Simulation summary

Au1 In1 Ti1 (space group F-43m, no. 216) | DFT (r2SCAN) | hole effective mass (harmonic mean over directions): 0.933 m_0
Hg2 Pb2 S1 Se1 Te2 (space group Cmm2, no. 35) | DFT (r2SCAN) (remark: without LO-TO splitting) | highest phonon wavenumber at q = 0 (without LO–TO splitting): 218 cm^-1
SrCaRu2SiGe (space group P4mm) | PET-OMAD-S (machine-learned potential) | volume per atom: 20.9 A^3/atom
Hf2 O7 Ra2 Sr1 (space group I4/mmm, no. 139) | HLE16 (remark: doubtful) | hole effective mass (harmonic mean over directions): 2.187 m_0
MnCo2Al (space group Fm-3m), -0.8% biaxial strain in the (001) plane | r2SCAN+SOC | total magnetic moment per atom: 1.03 μB/atom [measured: unstrained MnCo2Al (Fm-3m): saturation moment per atom 1 μB]
LiTiPdGa (space group F-43m) | DFT (r2SCAN) | orientation-averaged phonon thermal conductivity at 300 K: 15.97 W/m·K | κ$_{l}$,avg (300 K, no isotope scattering): 16.96 W/m·K
Ga1 In2 N4 Sc1 (space group C2/m, no. 12), biaxially strained by +1.5% in the (010) plane | PET-MAD-S 1.6 (machine-learned potential) | E$_{strain}$: 6.337 meV atom⁻¹ | half-trace of the in-plane stress tensor (compression negative): 5.739 GPa
Al5 In1 N4 P2 (space group R3, no. 146) | PET-OMat-S (machine-learned potential) | Voigt–Reuss–Hill shear modulus: 50.63 GPa | VRH-averaged elastic modulus E: 131.4 GPa | single-crystal elastic constant C11: 209.9 GPa | single-crystal elastic constant C12: 83.56 GPa | single-crystal elastic constant C13: 51.97 GPa | single-crystal elastic constant C33: 187.7 GPa
YVB4 (space group P6/mmm) | PET-OMAD-S (machine-learned potential) (remark: without LO-TO splitting) | highest phonon wavenumber at q = 0 (without LO–TO splitting): 793 cm^-1
Ni3 Si2 Zn1 (space group P6/mmm, no. 191) | AM05 | computed energy gap: 0.00 eV
Zr4SbC2As (space group P-6m2) | DFT-LDA | volume per atom: 16.4 A^3/atom
LiSeAsS (space group Pm) | DFT (PBEsol) | volume per atom: 19.7 A^3/atom
Ir1 K1 S2 (space group P3m1, no. 156) | hybrid DFT (HSE06) | formation energy: -0.76 eV per atom
In1 Ir2 Y2 (space group Immm, no. 71) | DFT-LDA | electronic density of states near the Fermi level (within about 0.2 eV): 0.648 states/eV per atom
Al1 Cd1 Ga1 S2 Se1 Te1 (space group P1, no. 1) | DFT (PBEsol) | formation energy: -0.67 eV per atom
B4 Co4 Nb1 Ta1 (space group Cmmm, no. 65) | WC | electronic density of states near the Fermi level (within about 0.4 eV): 0.600 states/eV per atom